According to optB88-vdW//rev-vdW-DF2, the reaction IrCp(CO)2(g) + 1/2 chd(g) → Ir(s) + 1/2 C6H6(g) + CpH(g) + 2 CO(g) (chd: 1,3-cyclohexadiene) (remark: this method missed its lab check, putting depositions too far uphill) has a ΔE_elec of reaction of 1.00 eV, a Gibbs reaction energy at 200 °C, all gases at 1 bar each of -0.49 eV, a Gibbs reaction energy at 300 °C, all gases at 1 bar each of -0.77 eV and a Gibbs reaction energy at 400 °C, all gases at 1 bar each of -1.05 eV.
According to ωB97M-V//ωB97X-D3(BJ), gaseous SeEtCl (name: chloro(ethyl)selenium) has a ΔE for cation relaxation from the neutral equilibrium structure of -0.09 eV and a ΔE_relax (anion, neutral geometry → anion geometry) of -1.42 eV.
According to ωB97M-V without VV10//ωB97X-D3(BJ), gaseous BMe2(NHtBu) (name: (tert-butylamino)dimethylborane) (remark: not checked against measurements) has an average static electronic dipole polarizability of 14.8 Å³.
According to DLPNO-CCSD(T)/CBS//B3LYP-D4 plus ωB97M-V/SMD solvation, the aqueous cleavage of the Si-O bond of SiF2-O in the ring SiF2O(SiH2O) (a cluster model of strained SiO2) by HF2⁻ (3 further explicit waters, etchant at 1 mol/L, associative path) (remark: this method missed its lab check; no saddle was found, so a constrained structure stands in for it) has a ΔG_TS1 relative to the sum of the isolated reactants (Si–O bond making, T = 25 °C) of 31.0 kJ/mol.
At the r²SCAN level, hafnium-site tin (Sn_Hf) in HfO2 in No. 137 (remark: this charge state isn't settled) shows a d_min(Sn–O), q = +2 of 2.01 Å and a distance of the Sn atom from the lattice site, charge +2 of 0.05 Å.
At the transition-state theory on HSE06-D3(BJ)//r²SCAN+rVV10 level, the etch step (*Si)GeF3 + H2O(g) → *SiH + GeF3(OH)(g) (H2O breaking the last Ge-Si back bond) on Si(111), with one H on each top Si atom (1.15 nm² cell) (remark: r2SCAN+rVV10 missed its lab check on barriers) shows a log10 of the forward rate per vacant site (s⁻¹) from the gas at a reactant partial pressure of 1 Torr and 25 °C of -32.2, a log10 of the forward rate per vacant site (s⁻¹) from the gas at a reactant partial pressure of 1 Torr and 250 °C of -17.5, a log10 of the forward rate per vacant site (s⁻¹) from the gas at a reactant partial pressure of 1 Torr and 600 °C of -9.4, a log base 10 of the per-second reaction rate constant of the adsorbed species at 25 °C of -25.2 and a log base 10 of the per-second reaction rate constant of the adsorbed species at 250 °C of -9.2.
At the rev-vdW-DF2 on r²SCAN+rVV10 geometries level, one triplet O2 molecule in porous OSG (SiCOH) network of composition Si27C18O45H54 with three Si atoms for every two methyl groups (at the limiting aperture of a single model cell, centered 2.66 Å from the closest atom of the undeformed glass, with a nearest contact of 2.69 Å from diffusant O to network H) (remark: not checked against measurements; the glass is a bond-switching model; the search can miss sites where the gas takes an electron or reacts; the top is approximate, as no saddle converged) shows a permeation energy barrier ΔE_perm (top of the easiest pathway through the glass, with the free gas as zero) of -0.11 eV and a migration energy Em (deepest site to the peak of the lowest-barrier path across the glass) of 0.08 eV.
According to HSE, Hf0.5Zr0.5O2 (polar orthorhombic, Pca2_1) co-doped with La on 6.25% and Ge on 3.12% of cation sites, with charge-compensating vacancies on 1.56% of the O sublattice (zero stress, single Zr15Hf14La2GeO63 SQS, single domain, axis 1 ∥ long axis, axis 3 ∥ P (fluorite reference)) (remark: not checked against measurements) has an elastic modulus C44 of 80 GPa, an elastic modulus C55 of 63 GPa and an elastic modulus C66 of 101 GPa.
At the HISS level, H interstitial in amorphous In-Ga-Zn-O (In:Ga:Zn = 1:1:2) (remark: a learned potential made the glass; not checked against measurements; some of its traps are shallow in r2SCAN, and may ionise in a larger cell) shows a σ[E(OH + 2 adjacent trapped e⁻) − E(hydride)] across sites for q = -1 of 0.39 eV.
At the LAK + Landauer transport level, titanium at a Σ7 (0001) twist boundary in hexagonal close-packed ruthenium (sitting substitutionally on Ru positions, solute excess counted as 2.26 solute atoms per nm²) (remark: the same calculation in r2SCAN missed its lab check on pure metals' clean boundaries; the solute changed the boundary's structure; may not be converged) shows an excess specific resistance relative to the clean boundary of 0.054 fΩ m², an ASR (area-specific resistance) of 0.687 fΩ m², a R̄ of 53.8 % and an area-normalized Landauer conductance of 0.7827 ×10¹⁵ S/m².
At the DFT-LDA level, Mg-doped polar orthorhombic ZrO2 (Pca2₁) with Mg on 9.38% of cation sites and charge-compensating vacancies on 4.69% of O sites (zero stress, single Zr29Mg3O61 SQS, single domain, axis 1 ∥ long axis, axis 3 ∥ P (fluorite reference)) (remark: not checked against measurements; a more distorted form of the stress-free polar phase is lower) shows a piezoelectric coefficient d31 of 15.3 pm/V, a piezoelectric coefficient d32 of -7.1 pm/V, a piezoelectric coefficient d15 of 5.4 pm/V and a piezoelectric coefficient d24 of 27.0 pm/V.
According to rev-vdW-DF2, the band of the antisymmetric Si-O stretch of O bonded to two Si (one mode per cell) at the reacting site after the step O-H* + SiHCl3 → O-SiHCl2* + HCl on amorphous SiO2 with 4.1 OH/nm² (simulation cell of 1.5 nm²) (remark: not checked against measurements; one small patch, and a learned potential made the glass; the product may have lower forms) has an infrared intensity I⊥ (per cell, field perpendicular to the surface plane) of 210 km/mol.
At the r²SCAN level, an O atom (bonded to 3 Ga at 1.86 to 1.97 Å) in amorphous InGaO_x (In/Ga = 1/1) (pristine, quenched model 2) (remark: such values missed their lab check; a learned potential made the glass) shows a NQCC C_Q for ¹⁷O of 4.95 MHz and a quadrupolar asymmetry parameter ηQ of 0.30.
At the PBEsol on r²SCAN geometries level, vacancy-mediated magnesium diffusion in RuAl in No. 221 (at an Al lattice site with a paired Al vacancy, rich limits bounded by the pure elements or by spontaneously forming vacancies, no competing compounds included) (remark: the same calculation in r2SCAN missed its lab check; a structure wasn't relaxed in its final electronic state; an upper bound; the vacancy wasn't relaxed in its final electronic state; diffusion in real samples may be far faster) shows a diffusion activation energy at the equilibrium vacancy concentration under Ru-rich conditions of 5.70 eV and a diffusion activation energy at the equilibrium vacancy concentration under Al-rich conditions of 6.96 eV.
According to LDA on r²SCAN+rVV10 geometries, an unsupported (001) nanosheet of 6 cation layers taken from the θ polymorph of Al2O3 (C2/m) (orientation referred to a 11.8 Å × 2.9 Å × 5.6 Å cell, 2×1 periodic cell, after adsorption of 1 H2O per 34 Å² on each face) (remark: the same calculation in r2SCAN+rVV10 missed its lab check) has an E_surf (mean of both faces, relative to the crystal and free H2O at 0 K) of 0.7 J/m2 and a reaction energy per H2O taken up by the bare film (negative if exothermic) of -4.186 eV.
At the PBE0-D3(BJ) level, the gas-phase reaction Si(OH)(OtBu)3 + H2O → Si(OH)2(OtBu)2 + tBuOH (remark: not checked against measurements; the barrier from the reactants' complex may be much higher) shows an enthalpy of activation at 298 K (one step, relative to separated reactants) of 101.2 kJ/mol and an entropy change from separated reactants to the transition state of one step (298 K, 1 bar) of -176 J/(mol K).
At the GGA-PBEsol level, a 4-atom Mo cluster on monolayer WS2 (lowest form found, unreacted with the surface) (remark: the same calculation in r2SCAN+rVV10 missed its lab check) shows an Eb = [n E_adatom/slab − E_cluster/slab − (n − 1) E_slab]/n of 2.48 eV, a binding energy of one atom to the rest of the adsorbed cluster, relative to an isolated adatom (positive if bound) of 3.94 eV, an energy per atom relative to the bulk metal of 3.13 eV, an average binding energy per atom of the supported cluster, free-atom reference (positive = bound) of 3.98 eV and a ΔE of fission into supported clusters of size 2 and 2 of 4.10 eV.
At the ωB97M-V/C-PCM//B3LYP-D4 level, NH3-assisted hydrolysis of the Si–N bond in the silicon nitride cluster model Si(NH2)3-NHSiH3 in aqueous solution (3 additional explicit H₂O, etchant at 1 mol L⁻¹, associative reaction path) (remark: this method missed its lab check) shows a ΔG of the reactant complex vs. separated reactants (25 °C) of 29.9 kJ/mol, a free energy of the adduct intermediate relative to the isolated reactants at 25 °C of 76.0 kJ/mol, a Gibbs free energy of TS2 (Si–N bond cleavage with H transfer) relative to the separated reactants at 25 °C of 88.0 kJ/mol and a G_rel of the product complex (25 °C, reference: infinitely separated reactants) of -17.1 kJ/mol.
According to transition-state theory on r²SCAN+rVV10, the reaction AlMe3 → C3H8Al* + H* (by C-H scission; AlMe3 = trimethylaluminium) at a full inhibitor layer of bis(dimethylamino)dimethylsilane (bound by SiMe2(NMe2)2 → SiC4H12N* + C2H6N*; 1.3 per nm²) on W(110) (clean surface) (10 Pa gas pressure, 1.48 nm² cell) (remark: not checked against measurements; a higher saddle may lie on the way; assumes that the H is carried off; from a constrained structure, not a true saddle; the top may be a constrained point on the way into the layer; with estimated vibrations) has a log10 of the site-normalised net rate (s⁻¹) at 150 °C, parallel reactions not considered of -2.3, a log10 of the site-normalised net rate (s⁻¹) at 250 °C, parallel reactions not considered of -1.8 and a log10 of the site-normalised net rate (s⁻¹) at 350 °C, parallel reactions not considered of -1.4.
At the r²SCAN with spin–orbit coupling level, hexagonal Pd2As (r2SCAN-relaxed structure) shows a product of bulk resistivity and electron mean free path for current along a, with constant mean free path of 14.3 ×10⁻¹⁶ Ω m², a product of bulk resistivity and electron mean free path for current along c, with constant mean free path of 16.6 ×10⁻¹⁶ Ω m² and a resistivity-mean free path product ρλ in the constant-λ approximation (from the orientationally averaged conductivity) of 15.0 ×10⁻¹⁶ Ω m².
According to HISS, V_O near the orthorhombic Hf0.5Zr0.5O2(100)/amorphous SiO2 interface (5.8 Å deep in the a-SiO2 layer measured from interface 2, bonded to 2 Si) (remark: one site in one model; a metastable level in HSE06; the same calculation in HSE06 missed its lab check) has a thermodynamic transition level (+2/+1) with respect to the valence band maximum of orthorhombic Hf0.5Zr0.5O2 of 1.83 eV and a thermodynamic transition level (+1/0) with respect to the valence band maximum of orthorhombic Hf0.5Zr0.5O2 of 1.46 eV.
According to rev-vdW-DF2, Co5B16 in No. 51 (remark: not checked against measurements) has a heat of formation of -0.2 eV/atom.
At the ωB97M-V//r²SCAN+rVV10 level, the reaction Hf* + 4 F* + 2 HCl(g) → Hf vacancy + HfF2Cl2(g) + 2 HF(g) at a top Hf atom (originally bonded to 6 F) on amorphous HfOF2 (cell area 1.39 nm²) (remark: r2SCAN+rVV10 missed its lab check on which materials etch; one site of one small amorphous model) shows an overall reaction energy per atom removed of 3.42 eV.
At the DFT-LDA level, wurtzite AlN doped with La (8.33% of all cation sites), with the dopants filling adjacent c-planes in sequence (no external stress, supercell composition Al44La4N48) shows a basal-plane static dielectric constant at fixed strain of 10.12 and a static dielectric constant along c at fixed strain of 11.49.
According to r²SCAN, an O vacancy near the interface of SiO2 on Si3N4 (0.2 Å into the amorphous Si3N4 from interface 1, at a site bonded to 2 Si) (remark: one site in one model; shallow levels aren't counted; the carrier is trapped on other atoms nearby) has an equilibrium trap charge state with EF at Ev of a-Si3N4 of 0.00 e and a q(EF = E_CBM), a-Si3N4 of -1 e.
According to DFT-LDA, a T-phase SnS2 homobilayer with parallel AA stacking (registry given bottom first, anions in caps) (remark: not checked against measurements) has a calculated bandgap energy of 1.4 eV.
At the r²SCAN level, a free-standing 0.68 nm thick (110) film of WSi2 in I4/mmm (3 atomic layers, with 5.6 N atoms/nm² adsorbed in an ordered layer on the top face) shows a relaxed interlayer spacing d_1,2 (layers numbered from the top) of 2.330 Å and a relaxed interlayer spacing d_2,3 (layers numbered from the top) of 2.261 Å.
At the rev-vdW-DF2 level, Si-terminated NiSi2(111) with one Ni atom 3.8 Å below the surface replaced by F (optimized geometry has F off its nominal site) (remark: this method missed its lab check on pure metals) shows an E_sub (F from HF(g) − ½ H2(g), Ni to FM bulk Ni) of 3.10 eV.
According to r²SCAN, Y+Nb co-substituted ZrO2 with the tetragonal P42/nmc structure (cation-site fractions: 12.5% Y, 12.5% Nb) (zero external stress, random alloy modelled by one Zr24Y4Nb4O64 SQS) (remark: the same calculation in r2SCAN+rVV10 missed its lab check) has a mean static k value at fixed strain of 37.4, a smallest principal component of the clamped static dielectric tensor of 22.4, an intermediate principal value of the clamped static dielectric tensor of 44.1 and a largest principal low-frequency dielectric constant, clamped (fixed strain) of 45.8.
At the r²SCAN+rVV10 level, polar orthorhombic (Pca21) ZrO2 with Sc on 6.25% of the cation sites and compensating vacancies on 1.56% of the O sites ((111) film at -2% biaxial strain, one quasi-random Zr30Sc2O63 cell, single domain, axis 1 the long one and 3 along the polarization as counted from fluorite) (remark: not checked against measurements) shows an elastic modulus C11 of 406 GPa, an elastic modulus C22 of 391 GPa, an elastic modulus C33 of 381 GPa, an elastic modulus C23 of 135 GPa, an elastic modulus C13 of 135 GPa and an elastic modulus C12 of 176 GPa.
According to rev-vdW-DF2, Cl adatom on the Mo(110) surface with an initial Cl areal density of 8.9 nm⁻² (A = 1.12 nm²) (remark: this method missed its lab check on clean surfaces) has an adsorption energy E_ads (negative = bound) of -2.91 eV and a change in adsorption energy relative to the clean surface (positive = weaker binding) of 1.51 eV.
According to r²SCAN on HSE06 geometries, Fe on Hf's site in HfZrO4 in Pc (polar orthorhombic phase, Hf and Zr in alternate (001) planes, charge +2, spin 2, about C1 symmetry, nucleus: Zr with 7 O at 2.01 to 2.35 Å, 3.28 Å from the atom with the most spin) (remark: not checked against measurements; a lower, rearranged state exists; the ground state is unsure) has a quadrupole interaction constant eQV_zz/h for zirconium-91 of 32.6 MHz.